Task: estimate the r2SCAN meta-GGA result for LiMg<sub>2</sub>ScSn<sub>2</sub> [P-4m2].
Answer: electronic contribution to the dielectric constant from r2SCAN 14.21

Q: What does r2SCAN meta-GGA give for P<sub>2</sub>Se<sub>6</sub>Sn<sub>2</sub> [Pc]?
A: The electronic contribution to the dielectric constant from r2SCAN is 9.35.

Task: estimate the r2SCAN meta-GGA result for SrBiO2Br [Cmcm].
Answer: electronic contribution to the dielectric constant from r2SCAN 4.17

Task: estimate the r2SCAN meta-GGA result for Cd<sub>2</sub>O<sub>4</sub>Si [I-42m].
Answer: electronic contribution to the dielectric constant from r2SCAN 3.12